Computed values

## Ba2LaTaO6 (C2/m)
PBE results
volume per atom: 16.4 A^3/atom